First-principles data

PtAuBi2 in P-3m1 was studied in HSE, where its theoretical band-gap energy equals 0.00 eV.
Within r²SCAN, Pd2Pt2Ni3 in Cmmm is found to have a DOS within ~0.2 eV of E$_{F}$ of 1.002 states/eV per atom, a near-E$_{F}$ spin polarization of -42.37 % and a maximum site-projected spin moment of 0.915 μ_B.
Within r²SCAN, NdBi2O4Cl in P4/mmm is found to have a theoretical band-gap energy of 0.62 eV.
the Ir-Co-Pt-Al compound Ir$_{2}$Co$_{3}$PtAl$_{2}$ in Pmmm (under biaxial strain of +1% in the (001) plane) was studied in PBEsol+DMFT, where its largest long-lived d-shell local moment in the paramagnetic state equals 0.764 μ_B, its max. d-shell μ$_{inst}$ equals 1.617 μ_B and its quasiparticle mass enhancement equals 1.829.
the Cr-Cu compound Cr$_{3}$Cu in P6$_{3}$/mmc was studied in PET-OMat-S (machine-learned potential), where its average volume per atom equals 11.7 Å³ per atom.
Within optPBE-vdW, the Fe-Pt-Ni compound Fe$_{4}$Pt$_{5}$Ni in P4/mmm is found to have a DOS within ~0.2 eV of E$_{F}$ of 0.911 states/eV per atom, a near-E$_{F}$ spin polarization of -39.11 % and a maximum site-projected spin moment of 2.896 μ_B.
Within r²SCAN, the Ba-Al compound BaAl$_{4}$ in I4/mmm (under biaxial strain of +0.75% in the (001) plane) is found to have a perpendicular strain ε$_{⊥}$ along the (001) normal of -0.427 %.
PdPt6Ni5 in Immm was studied in EAM (force field) (remark: without LO-TO splitting), where its highest optical phonon frequency at Γ equals 238 cm⁻¹.
Within GGA-PBEsol, Pb$_{2}$Cd$_{6}$S$_{7}$Se in P3m1 is found to have an electron band mass of 0.29 m_0.
Within SCAN, Cs$_{2}$GeClBr$_{3}$ in Immm is found to have a m$_{h}$* (harmonic average over directions) of 0.212 m_0.
Within GGA-PBEsol, La$_{2}$Ni$_{3}$ZnSb$_{4}$ (lanthanum nickel zinc antimonide) in P$\bar{4}$m2 (uniaxial strain ∥ [110]: +0.5%) is found to have an average volume per atom of 20.4 Å³ per atom.
CeCoNiAs$_{2}$ (cerium cobalt nickel arsenide) in P4/nmm (uniaxial strain ∥ [110]: -1.2%) was studied in r²SCAN, where its average strain perpendicular to the loading direction equals 0.407 %.
Within WC, Zr5Zn in P4/mmm is found to have an average volume per atom of 20.9 Å³ per atom.
Ni$_{2}$BC in Cc was studied in HSE (remark: doubtful: it includes the strain energy of another functional's geometry), where its relative energy E$_{rel}$ (reference: Amm2 ordering) equals 21.51 meV/atom.
Within r²SCAN, K$_{2}$PtC$_{6}$N$_{6}$ in P$\bar{3}$1m is found to have a theoretical smallest direct gap of 5.988 eV.
Within HSE, MoSi2-type Cr$_{2}$Al (under 6 GPa) is found to have an average volume per atom of 11.9 Å³ per atom.